When Nb on Zr's site next to interstitial O in monoclinic ZrO2 (P21/c) (charge -2, spin 1/2, about C1 symmetry, nucleus: Zr with 8 O at 2.08 to 2.52 Å, 3.39 Å from the atom with the most spin) is calculated with DD-PBE0 on HSE06 geometries (remark: hardly checked against measurements for such a metal; the isotropic part is numerically unsure by about 3 MHz; the isotropic part lacks core polarization), the isotropic hyperfine parameter a for zirconium-91 is -12.6 MHz.
We ran HSE06 hybrid DFT on the Pt_Hf defect in ordered Hf₀.₅Zr₀.₅O₂ (Pc, No. 7) (polar orthorhombic phase, Hf and Zr in alternate (001) planes, charge -3, spin 1/2, about C1 symmetry, nucleus: Zr with 7 O at 2.02 to 2.33 Å and 1 Pt at 2.77 Å, 2.77 Å from the atom with the most spin) (remark: hardly checked against measurements for such a metal; this charge is never the stable one; the isotropic part is numerically unsure by about 3 MHz; the isotropic part lacks core polarization) and found that its isotropic hyperfine parameter a for zirconium-91 is 2.81 MHz.